compound & symmetry & functional & remark & maximum zone-center phonon frequency (no LO-TO splitting) [1/cm] & measured \\
\hline
C & Fd-3m & optB86b-vdW & without LO-TO splitting & 1295 & highest zone-centre phonon 1332 cm⁻¹ (diamond, single crystal, Raman) \\